Computed values

According to r2SCAN meta-GGA, CdSiN2 (Pna21) (T/K = 600) has a frequency below which heat is carried (50%) of 60 cm-1 and a frequency below which heat is carried (90%) of 280 cm-1.